Computed values

Hf2S2SeTe (Pm, #6), two-dimensional (2D) nanosheet, 2-layer stack
functional: rev-vdW-DF2
remark: doubtful
CBM depth below vacuum: 5.17 eV

MoSTe (Cm, #8), two-dimensional (2D) nanosheet, 2-layer stack
functional: PET-MAD-S 1.6+D3(BJ) (machine-learned potential)
energy of cleavage: 0.43 J/m^2

MgO, (001) thin film, t ≈ 8 Å, outermost Mg atoms replaced with Zn
functional: LDA
ionisation energy: 5.25 eV

K5Cl4Br (R-3m), Sr substituting for K (site 2 of 3), 6.67% Sr
functional: PBE
lattice parameter along the a axis: 4.605 Å
lattice constant c: 56.13 Å
mean dopant–neighbour distance over the 6 closest atoms: 2.974 Å
atomic volume change ΔΩ/Ω_0: 2.583 %

WGeSi (Cmcm, #63), (001)-oriented surface, film thickness 11.6 Å
functional: PET-OMat-S (machine-learned potential)
surface energy σ: 1.65 J/m^2

In3AlGa4O12 (R3, #146)
functional: PBE
remark: doubtful
hole effective mass (harmonic mean over directions): 2.368 mₑ

Ga2In2Te3S (R3m, #160)
functional: PBE+D3(BJ)
remark: doubtful
average high-frequency dielectric constant: 12.06
mean long-wavelength refractive index: 3.473

MgLuYAl (F-43m)
functional: PET-OMat-S (machine-learned potential)
remark: without LO-TO splitting
top zone-centre optical mode: 235 1/cm

VTl3Se4 (I-43m, #217), substitutional As on the Se site (As(Se)), sublattice concentration 1/16
functional: PBEsol
net μ_spin per cell: 1.002 Bohr magnetons
maximum spin magnetic moment on a single atom: 0.170 Bohr magnetons

PdSe2 (Pa-3), Cu substituting for Pd, 1 in 8
functional: r2SCAN
DOS within ~0.4 eV of E_F: 0.544 states/eV per atom

CdCuF4 (I4/mcm)
functional: LDA+U
total magnetic moment per atom: 0.17 μB per atom

Bi2GaIn (R-3m, #166)
functional: PBE
DOS within ~0.2 eV of E_F: 0.631 states/eV per atom
average Fermi velocity: 9.124 10⁵ m/s

Sc4SeTe5 (Cm, #8), two-dimensional (2D) nanosheet, thickness 1 layer
functional: rev-vdW-DF2
calculated direct band gap: 0.450 eV

CrP, (001) thin film, t ≈ 9 Å, outermost P atoms replaced with As
functional: PBE
remark: doubtful
average nearest-neighbour interatomic distance: 2.334 Å
height difference Δz between the highest and lowest atoms: 8.756 Å
nearest-neighbour separation between a substitutional atom and the host film: 2.479 Å

B3 AlAs, (110)-oriented surface, film thickness 6.0 Å
functional: PBEsol
CBM depth below vacuum: 5.05 eV
measured: AlAs (zincblende, F-43m): electron affinity 3.5 eV (298 K)

HfTiSi2 (P21/m), Nb substituting for Hf, 1 in 8
functional: revPBE
DOS within ~0.4 eV of E_F: 0.375 states/eV per atom